DFT results

gaseous AuMe(N2) / PBE0-D3(BJ) / Au-L bond length (L bound through C) 2.008 Å / Au-L bond length (L bound through N) 2.036 Å / q(Au) of the central atom, IAO 0.34 e / Bader charge of the central Au atom 0.19 e